First-principles data

Q: What does OFR2 give for the point defect Hf_V in zircon scandium vanadate (1 in 8)?
A: The net spin moment of the cell is 0.998 μB and the largest spin moment on one atom is 0.104 μB.

Task: estimate the EAM (force field) result for the (110) surface of TiPtCuAl intermetallic [F-43m] (4.3 Å film).
Answer: surface energy 1.53 J/m²

Task: estimate the PBEsol+D3 result for the point defect Bi_Te in SrLaAgS2Te [Cmcm] (16.7% Bi) (remark: doubtful: the k-mesh, or the interpolation on it, may be too coarse).
Answer: net spin moment of the cell 0.333 μB and largest spin moment on one atom 0.155 μB

Task: estimate the r2SCAN-L result for TaNb5C3Se6 [Cm] (remark: doubtful: it includes the strain energy of another functional's geometry).
Answer: energy of mixing from Nb2CSe2 and Ta2CSe2 in the R-3m structure -2.152 meV/atom